{"formula": "Zr₂RhIr₃Zn₂", "sg": "Pn3̄m", "xc": "r²SCAN, with independent particles", "Im(ñ) of the film at 365 nm": 2.41, "film n at 365 nm": 3.49}
{"formula": "HfZrCo₂Sb₂", "sg": "P4̄m2", "xc": "r²SCAN with the gap of HSE06, with independent particles", "Im(ñ) of the film at 365 nm": 3.33, "film n at 365 nm": 4.04}
{"formula": "MnCoSi₃", "sg": "Pbcn", "xc": "r²SCAN with the gap of HSE06, with independent particles", "Im(ñ) of the film at 365 nm": 2.02, "film n at 365 nm": 3.64}
{"formula": "RuAsP", "sg": "Pmn21", "xc": "r²SCAN with the gap of HSE06, with independent particles", "Im(ñ) of the film at 365 nm": 1.55, "film n at 365 nm": 4.57}